Computed values

r²SCAN+rVV10 predicts that a C atom (in C4H10AlO4; bonded to H, O and 2 C) of the adsorbed product of the step O-AlMe(OiPr)* + O3 → O-Al(OiPr)(OOOMe)* (earlier: AlMe2(OiPr) monomer binds at O-H and loses Me as CH4) on α-cristobalite SiO2(101) with 4.9 single silanols per nm² (coverage 0.61 per nm²) (remark: the product may have lower forms) has a bond distance R(C–H) of 1.10 Å, a bond distance R(C–O) of 1.44 Å, a C-C bond distance of 1.52 Å and a vertical offset Δz from the highest non-H atom of the pre-adsorption surface of 2.2 Å.

r²SCAN+rVV10 gives a C atom (bonded to 3 H and O) of intact adsorbed MeOH on pristine p(2×2)-reconstructed Si(100) with buckled dimers (adsorbate coverage of 0.85 per nm²) a bond distance R(C–H) of 1.09 Å, a bond distance R(C–O) of 1.47 Å and a vertical offset Δz from the highest non-H atom of the pre-adsorption surface of 1.5 Å.